- Sc2GeTe4 in No. 12, temperature: 300: Boltzmann equation in PBEsol mean lattice thermal conductivity at 300 K by the Boltzmann equation in PBEsol 1.63 W/(m K), lattice thermal conductivity in its worst direction at 300 K by the Boltzmann equation in PBEsol 1.37 W/(m K), ratio of the best direction's lattice thermal conductivity to the worst's at 300 K by the Boltzmann equation in PBEsol 1.52, mean width of the phonons, as a share of their frequency, at 300 K by the Boltzmann equation in PBEsol 2.90 %, share of the lattice thermal conductivity that is tunnelling between modes at 300 K by the Boltzmann equation in PBEsol 9.00 %
- ordered Ba0.5Ca0.5Cd2 in No. 191: r²SCAN density 5.80 g/cm³, energy above competing phases -4 meV/atom, cohesive energy 1.78 eV/atom, states at Fermi level 0.86 per eV per atom
- Sb2As3Se9 in No. 14: r2SCAN+rVV10 volume 29 Å³/atom
- BaZnAsF in P4/nmm: HSE06 lattice thermal conductivity along a at 300 K by the Boltzmann equation in HSE06 4.19 W/(m K), lattice thermal conductivity along b at 300 K by the Boltzmann equation in HSE06 4.19 W/(m K), lattice thermal conductivity along c at 300 K by the Boltzmann equation in HSE06 2.84 W/(m K), free path beyond which half of the heat is carried at 300 K by the Boltzmann equation in HSE06 23.3 nm, mean lattice thermal conductivity with one isotope of each element at 300 K by the Boltzmann equation in HSE06 3.77 W/(m K), share of the heat-carrying phonons' scattering that is by four-phonon collisions at 300 K by the Boltzmann equation in HSE06 6.7 %
- VCo(221) surface in No. 221: r²SCAN surface energy 3.0 J/m2
- In2AlAsSe3 in No. 8: Boltzmann equation in r2SCAN+rVV10 ratio of the best direction's lattice thermal conductivity to the worst's at 300 K by the Boltzmann equation in r2SCAN 2.11, lattice thermal conductivity in its worst direction at 300 K by the Boltzmann equation in r2SCAN 3.33 W/(m K), mean width of the phonons, as a share of their frequency, in r2SCAN with dispersion forces at 300 K 1.0 %, mean lattice thermal conductivity at 300 K by the Boltzmann equation in r2SCAN 4.75 W/(m K)
- Mo2S3 (molybdenum(III) sulfide) in No. 11: r²SCAN bulk modulus 105 GPa
- Mg2Pd2Ga in No. 71: r2SCAN, from the optical spectrum plasma energy of the free electrons 6.84 eV
- ZnZrCl6 in No. 163: a fit to the RPA's screening (on r2SCAN's bands) inverse range of the screening 1.28 Å⁻¹
- ordered Mg0.5Hg0.25Zn0.25S in No. 31: G0W0 from r2SCAN calculated excess of the least direct gap over the band gap by G0W0, before the exciton 0.00 eV
- PdSnSe in P213: Meep, on r2SCAN wire-grid extinction ratio at 248 nm 24.1 dB, wire-grid transmittance at 248 nm 45 %
- NiAs-type CuSn: r²SCAN magnetic moment 0.0 μB/atom